We ran ωB97X-D3(BJ) on gaseous [LiH]2 (name: lithium hydride dimer) and found that its Li–Li interatomic distance is 2.265 angstrom and its shortest Li–H interatomic distance is 1.741 angstrom.